DFT results

Sr3Zn2Sn3 (#63) by r²SCAN -> worst-axis ρ_0λ 261 ×10⁻¹⁶ Ω m²